Computed values

Si, V$_{\mathrm{Si}}$-Bi$_{\mathrm{Si}}$, total magnetization (μB): 1 for q = 0, 2 for q = -1 | HISS + one-dimensional multiphonon theory with HSE06 coupling (remark: the spin is unsure; may be a broken-symmetry spin state; other routes probably dominate; such values missed their lab check badly, and real capture can be far faster) | σ$_{n}$(T = 300 K) for direct multiphonon capture of an electron at a defect of charge 0 1.4e-16 cm²
second transition state in the aqueous cleavage of the Si-N bond of Si(OH)3-NHSiH3 (a cluster model of silicon nitride) by HO2⁻ (keeping its O-O bond), 3 further explicit waters, etchant at 1 mol/L, associative path; at this point: H transfer | B3LYP-D4/C-PCM | interatomic distance r(Si-N) for the bond to the departing group 1.907 angstrom | magnitude of the imaginary vibrational frequency 926 cm^-1
A15 Nb$_{3}$Te, r2SCAN-relaxed structure | HSE06 + Boltzmann transport with a constant mean free path (remark: not checked against measurements) | three-axis average of the transverse orbital MR at a field-mean free path product of 100 T nm 1.5 % | three-axis average of the transverse orbital MR at a field-mean free path product of 1000 T nm 32 % | longitudinal Lorentz-force magnetoresistance Δρ/ρ$_{0}$ (three-axis mean, B × mean free path = 100 T nm) 0.29 % | longitudinal Lorentz-force magnetoresistance Δρ/ρ$_{0}$ (three-axis mean, B × mean free path = 1000 T nm) 4.3 %
amorphous SiO$_{2}$ surface with OH at an areal density of 4.1 nm⁻², N atom (in C7H20NSi, which has no bond to the surface; bonded to H, 2 C and Si; donating an H bond to O) of reacted SiMe3(NEt2) (turned into C7H20NSi (with H from the slab, with no bond to the surface)), at a coverage of 0.69/nm² | r2SCAN on r2SCAN+rVV10 geometries (remark: one small patch, and a learned potential made the glass; the surface is metastable, as it has a lower form; other products may be lower) | Bader atomic charge q(N) in the electronic ground state -1.44 e | Bader charge of N with the core hole (hole charge included) -1.30 e | screening electrons gained by the adsorbate with the core hole (Bader count, which overstates charge transfer) 0.10
reaction CH$_{3}$C(O)$_{2}$CHC(CH$_{3}$)O* + O* → CH$_{3}$C(O)$_{2}$CHC(CH$_{2}$)O* + OH* on the Rh(211) surface | harmonic transition-state theory on RPBE//rev-vdW-DF2 | log10 of the forward rate constant in s⁻¹ at 200 °C, per site at unit coverages 2.4 | log10 of the forward rate constant in s⁻¹ at 300 °C, per site at unit coverages 4.1 | log10 of the forward rate constant in s⁻¹ at 400 °C, per site at unit coverages 5.3 | log10 of the reverse rate constant in s⁻¹ at 300 °C, per site at unit coverages 1.0
amorphous InGaZnO4, O atom (bonded to 1 In, 2 Ga and 2 Zn; 3.66 Å from the defect) at interstitial H (charge -1; as H on metal; nearest metals Zn at 1.7 Å, In at 1.8 Å, Ga at 2.9 Å, Zn at 3.0 Å and In at 3.2 Å) | r2SCAN (remark: such values missed their lab check; a learned potential made the glass; usually not the lowest form at this charge; includes a lasting rearrangement of the glass) | ¹⁷O quadrupolar coupling constant C_Q 1.99 MHz | EFG asymmetry parameter η 0.18
freestanding (110)-oriented HfO$_{2}$ thin film 8 cation layers thick, cut from the ferroelectric orthorhombic Pca2_1 phase, polar axis: c, substitution: 3 O → 2 N, substitutions per face per cell: 1, cell area: 36 Å² | r2SCAN+rVV10 (remark: not checked against measurements) | mean bond length of N bound to 4 cations (inside the film) 2.15 Å | mean Bader charge of N bound to 4 cations (inside the film) -1.71 e
gaseous TiCpBr3⁻, doublet, anion of: tribromo(cyclopentadienyl)titanium | ωB97X-D3(BJ) | Hirshfeld charge on Ti 0.22 e | charge on the Cp moiety from Hirshfeld population analysis -0.20 e | min. signed Hirshfeld charge on one Br atom -0.35 e | most positive bromine Hirshfeld atomic charge -0.33 e | net Hirshfeld spin population at the Ti site 0.86 | Hirshfeld spin population on the Cp ligand 0.04